Computed values

trigonal Hg3Zn3S4Se2 (P3m1), Br(Se) defect (next to 4 Hg), 1 in 6
functional: DFT-PBEsol
substitution energy: -0.03 eV

rhombohedral CaMg3O8 (R-3), Na(Mg) defect, 1 in 12
functional: PET-OMAD-S+D3(BJ) (machine-learned potential)
substitution energy: 3.29 eV

TiGaAl (I-4m2), Ni substituting for Al (next to 8 Al and 4 Ti), 1 in 8
functional: MACE-MPA-0 (machine-learned potential)
substitution energy: -0.16 eV

tetragonal TiNbRu4Al2 (P4/mmm), Ga(Al) defect (site 1 of 2), 1 in 8
functional: DFT-r2SCAN
substitution energy: 0.60 eV

defect chalcopyrite CdAl2Te4, Li(Cd) defect, 1 in 5
functional: SevenNet-0 (machine-learned potential)
substitution energy: -0.73 eV

tetragonal SiC (I-4m2), Bi(Si) defect, under +0.5% of biaxial strain in the (001) plane, 1 in 16
functional: r2SCAN+rVV10
remark: doubtful: it includes the strain energy of another functional's geometry
substitution energy: 6.21 eV

orthorhombic AgPAsI (Pmm2), Si(As) defect, 1 in 8
functional: PET-OMAD-S (machine-learned potential)
substitution energy: 0.38 eV

monoclinic IrPtNi2Si4 (Pm), Ag(Ni) defect (site 2 of 2), 1 in 8
functional: DFT-r2SCAN
substitution energy: 2.07 eV

monoclinic YSc2N3 (C2/m), Si(N) defect (site 1 of 2), 1 in 15
functional: MS2
remark: doubtful: it includes the strain energy of another functional's geometry
substitution energy: 6.74 eV

stishovite (SiO2), P(O) defect, 1 in 16
functional: DFT-PBE
remark: doubtful: it includes the strain energy of another functional's geometry
substitution energy: 9.02 eV

orthorhombic Nb3AlCN3 (Pmm2), P(C) defect, 1 in 4
functional: DFT-r2SCAN
substitution energy: 1.55 eV

orthorhombic TiSiO4 (Cmmm), Cl(O) defect (next to 1 Si and 2 Ti), 1 in 16
functional: MACE-MPA-0 (machine-learned potential)
substitution energy: 4.25 eV

trigonal ordered Mg0.375Zn0.625O (P3m1), Ag(Zn) defect (site 5 of 5), 1 in 15
functional: DFT-PBE
remark: doubtful: it includes the strain energy of another functional's geometry
substitution energy: 3.95 eV

W3MoSe8 (P-6m2), Sb substituting for W (site 2 of 2), 1 in 9
functional: SCAN
remark: doubtful: it includes the strain energy of another functional's geometry
substitution energy: 4.42 eV

cubic Li2AgSn (F-43m), Au(Ag) defect, 1 in 8
functional: PW91
remark: doubtful: it includes the strain energy of another functional's geometry
substitution energy: -0.57 eV

tetragonal ordered Zr0.5Ti0.5O2 (I-4m2), Bi(Ti) defect, under -1% of biaxial strain in the (001) plane, 1 in 5
functional: DFT-PBEsol
remark: doubtful
substitution energy: 7.43 eV